Computed values

At the r2SCAN, from the optical spectrum level, KTa₃S₆ (space group P-62m, hexagonal) shows a plasma energy of the free electrons of 2.53 eV.
According to r2SCAN, Rb₃LuGe₃O₉ (space group P1, triclinic) has a volume of 17.0 Å³ per atom.